formula & symmetry & method & result \\
\hline
SrSnSi3O9 & P-6c2 & r²SCAN & mean phonon frequency (Sr) 106 cm-1; mean phonon frequency (Sn) 217 cm-1; mean phonon frequency (Si) 601 cm-1; mean phonon frequency (O) 513 cm-1 \\
TaP & I41md & r²SCAN & mean phonon frequency 258 cm-1; Debye temperature of the mean phonon frequency 494 K; widest phonon gap 121 cm-1; zero point energy 47.9 meV/atom; isochoric specific heat at 298 K 0.204 J/(g K) \\
Cu2HgSnTeSe3 & Cm & r²SCAN+rVV10 & mean phonon frequency (Cu) 119 cm-1; mean phonon frequency (Hg) 59 cm-1; mean phonon frequency (Sn) 133 cm-1; mean phonon frequency (Te) 118 cm-1; mean phonon frequency (Se) 150 cm-1 \\
Sr$_{2}$CuTe$_{2}$F$_{2}$ & P$\bar{4}$m2 & r²SCAN & mean phonon frequency (Sr) 122 cm-1; mean phonon frequency (Cu) 132 cm-1; mean phonon frequency (Te) 97 cm-1; mean phonon frequency (F) 244 cm-1 \\
barium magnesium germanide Ba$_{3}$MgGe$_{2}$ & Ibam & r²SCAN & mean phonon frequency 105 cm-1; Debye temperature of the mean phonon frequency 201 K; widest phonon gap 19 cm-1; zero point energy 19.5 meV/atom; isochoric specific heat at 298 K 0.251 J/(g K) \\
Sc-Ni compound ScNi$_{5}$ & P6/mmm & r²SCAN & mean phonon frequency (Sc) 159 cm-1; mean phonon frequency (Ni) 206 cm-1 \\
ruthenium iridium oxide Ru$_{3}$IrO$_{8}$ & Immm & r²SCAN & mean phonon frequency 425 cm-1; Debye temperature of the mean phonon frequency 815 K; widest phonon gap 47 cm-1; zero point energy 79.0 meV/atom; isochoric specific heat at 298 K 0.336 J/(g K) \\
calcium magnesium sulfide Ca$_{2}$MgS$_{3}$ & P$\bar{3}$m1 & r²SCAN & mean phonon frequency (Ca) 194 cm-1; mean phonon frequency (Mg) 196 cm-1; mean phonon frequency (S) 221 cm-1 \\
PdPtF6 & P21/c & r²SCAN & mean phonon frequency (Pd) 161 cm-1; mean phonon frequency (Pt) 195 cm-1; mean phonon frequency (F) 328 cm-1 \\
SrZnB$_{2}$O$_{5}$ & C2 & r²SCAN & mean phonon frequency (Sr) 127 cm-1; mean phonon frequency (Zn) 184 cm-1; mean phonon frequency (B) 904 cm-1; mean phonon frequency (O) 502 cm-1 \\
Ti6Al2C & Fm-3m & r²SCAN & mean phonon frequency (Ti) 194 cm-1; mean phonon frequency (Al) 254 cm-1; mean phonon frequency (C) 540 cm-1 \\
ullmannite-type IrSbSe & P2$_{1}$3 & r²SCAN & mean phonon frequency (Ir) 146 cm-1; mean phonon frequency (Sb) 173 cm-1; mean phonon frequency (Se) 195 cm-1 \\
Mn(H$_{2}$SO$_{4}$)$_{2}$(HSO$_{4}$)$_{2}$ & P2$_{1}$/c & r²SCAN+U+rVV10 & mean phonon frequency (Mn) 184 cm-1; mean phonon frequency (H) 1585 cm-1; mean phonon frequency (S) 678 cm-1; mean phonon frequency (O) 512 cm-1 \\
AuSb$_{2}$H$_{4}$F$_{16}$ & P$\bar{1}$ & r²SCAN+rVV10 & mean phonon frequency (Au) 96 cm-1; mean phonon frequency (Sb) 240 cm-1; mean phonon frequency (H) 1481 cm-1; mean phonon frequency (F) 310 cm-1 \\
Y$_{2}$CF$_{2}$ & P$\bar{3}$m1 & r²SCAN & mean phonon frequency (Y) 175 cm-1; mean phonon frequency (C) 453 cm-1; mean phonon frequency (F) 277 cm-1 \\
molybdenum trioxide-II & - & r²SCAN+rVV10 & mean phonon frequency (Mo) 279 cm-1; mean phonon frequency (O) 459 cm-1 \\
sodium nickel hydride NaNiH$_{3}$ & Pm$\bar{3}$m & r²SCAN & mean phonon frequency 697 cm-1; Debye temperature of the mean phonon frequency 1337 K; widest phonon gap 349 cm-1; zero point energy 129.6 meV/atom; isochoric specific heat at 298 K 0.730 J/(g K) \\
yttrium nickel silicide YNiSi & Pnma & r²SCAN & mean phonon frequency (Y) 150 cm-1; mean phonon frequency (Ni) 149 cm-1; mean phonon frequency (Si) 273 cm-1 \\
CuIn3Sb2Te2 & P-4m2 & r²SCAN+rVV10 & mean phonon frequency 116 cm-1; Debye temperature of the mean phonon frequency 223 K; widest phonon gap 0 cm-1; zero point energy 21.6 meV/atom; isochoric specific heat at 298 K 0.213 J/(g K) \\
antimony telluroiodide (SbTeI) & C2/m & r²SCAN+rVV10 & mean phonon frequency (Sb) 99 cm-1; mean phonon frequency (Te) 103 cm-1; mean phonon frequency (I) 66 cm-1 \\
NiS$_{6}$F$_{2}$ & C2/m & r²SCAN+rVV10 & mean phonon frequency (Ni) 235 cm-1; mean phonon frequency (S) 261 cm-1; mean phonon frequency (F) 270 cm-1 \\
potassium magnesium vanadium oxide K$_{2}$MgV$_{2}$O$_{7}$ & P4$_{2}$/mnm & r²SCAN & mean phonon frequency (K) 116 cm-1; mean phonon frequency (Mg) 335 cm-1; mean phonon frequency (V) 415 cm-1; mean phonon frequency (O) 428 cm-1 \\
Y2TiVO6 & P21/c & r²SCAN+U & mean phonon frequency (Y) 174 cm-1; mean phonon frequency (Ti) 321 cm-1; mean phonon frequency (V) 280 cm-1; mean phonon frequency (O) 418 cm-1 \\
Na2Cd3Br8 & C2/m & r²SCAN+rVV10 & mean phonon frequency (Na) 149 cm-1; mean phonon frequency (Cd) 94 cm-1; mean phonon frequency (Br) 99 cm-1 \\
lutetium yttrium oxide Lu$_{5}$Y$_{3}$O$_{12}$ & I2$_{1}$2$_{1}$2$_{1}$ & r²SCAN & mean phonon frequency (Lu) 142 cm-1; mean phonon frequency (Y) 200 cm-1; mean phonon frequency (O) 417 cm-1 \\
cobalt manganese oxide Co$_{3}$MnO$_{8}$ & R$\bar{3}$m & r²SCAN+U+rVV10 & mean phonon frequency (Co) 347 cm-1; mean phonon frequency (Mn) 330 cm-1; mean phonon frequency (O) 504 cm-1 \\
Ca2MgSbO6 & P21/c & r²SCAN & mean phonon frequency (Ca) 186 cm-1; mean phonon frequency (Mg) 293 cm-1; mean phonon frequency (Sb) 192 cm-1; mean phonon frequency (O) 386 cm-1 \\
aluminum titanium bromide Al$_{2}$TiBr$_{8}$ & C2/c & r²SCAN+U+rVV10 & mean phonon frequency (Al) 338 cm-1; mean phonon frequency (Ti) 180 cm-1; mean phonon frequency (Br) 107 cm-1 \\
Eu2PI & R-3m & r²SCAN+rVV10 & mean phonon frequency 119 cm-1; Debye temperature of the mean phonon frequency 228 K; widest phonon gap 87 cm-1; zero point energy 22.1 meV/atom; isochoric specific heat at 298 K 0.208 J/(g K) \\
Zr3Fe & C2/m & r²SCAN & mean phonon frequency (Zr) 132 cm-1; mean phonon frequency (Fe) 160 cm-1 \\
Zr2Ni21B6 & Fm-3m & r²SCAN & mean phonon frequency (Zr) 173 cm-1; mean phonon frequency (Ni) 213 cm-1; mean phonon frequency (B) 495 cm-1 \\
cerium titanium oxide CeTi$_{2}$O$_{6}$ & C2/c & r²SCAN & mean phonon frequency (Ce) 130 cm-1; mean phonon frequency (Ti) 301 cm-1; mean phonon frequency (O) 413 cm-1 \\